Calculated properties

orthorhombic Cu2At3 [Imm2] by r2SCAN+rVV10 -> R(450 nm) 15 %, R(550 nm) 9 %, R(633 nm) 8 %, R(650 nm) 8 %
rhombohedral Ag9Ca2Ba [R-3m] by r²SCAN -> R(450 nm) 68 %, R(550 nm) 78 %, R(633 nm) 81 %, R(650 nm) 82 %
orthorhombic AgPtBa3 [Cmmm] by r²SCAN -> R(450 nm) 25 %, R(550 nm) 33 %, R(633 nm) 49 %, R(650 nm) 50 %
tetragonal CuNi3Sr2Sb4 [P-4m2] by r²SCAN -> R(450 nm) 35 %, R(550 nm) 29 %, R(633 nm) 39 %, R(650 nm) 43 %
orthorhombic Cu6Pd6Sr [Immm] by r²SCAN -> R(450 nm) 51 %, R(550 nm) 54 %, R(633 nm) 59 %, R(650 nm) 59 %
Y3Au2Zn [P4/mmm] by r²SCAN -> R(450 nm) 39 %, R(550 nm) 46 %, R(633 nm) 48 %, R(650 nm) 49 %
cubic ZnRhMn2 [F-43m] by r²SCAN -> R(450 nm) 54 %, R(550 nm) 53 %, R(633 nm) 53 %, R(650 nm) 53 %
monoclinic Pt6Ni2Mo [C2/m] by r²SCAN -> R(450 nm) 68 %, R(550 nm) 72 %, R(633 nm) 74 %, R(650 nm) 74 %
cubic Zn2Ru3La5 [I2_13] by r²SCAN -> R(450 nm) 58 %, R(550 nm) 58 %, R(633 nm) 56 %, R(650 nm) 57 %
hexagonal RuScY [P-62m] by r²SCAN -> R(450 nm) 58 %, R(550 nm) 58 %, R(633 nm) 55 %, R(650 nm) 56 %
Mg2RhHg2 [I4/mmm] by r²SCAN -> R(450 nm) 63 %, R(550 nm) 68 %, R(633 nm) 69 %, R(650 nm) 71 %
orthorhombic CoFe2Zr3 [Cmmm] by r²SCAN -> R(450 nm) 50 %, R(550 nm) 52 %, R(633 nm) 52 %, R(650 nm) 52 %
Cu9Au2Zn [P4/mmm] by r²SCAN -> R(450 nm) 55 %, R(550 nm) 66 %, R(633 nm) 77 %, R(650 nm) 81 %
hexagonal Ga2Ir3Ca [P6/mmm] by r²SCAN -> R(450 nm) 54 %, R(550 nm) 62 %, R(633 nm) 71 %, R(650 nm) 73 %
cubic ZnRh2Ta [Fm-3m] by r²SCAN -> R(450 nm) 50 %, R(550 nm) 39 %, R(633 nm) 45 %, R(650 nm) 45 %
Sc3Zn2Al4 [C2/m] by r²SCAN -> R(450 nm) 42 %, R(550 nm) 47 %, R(633 nm) 52 %, R(650 nm) 53 %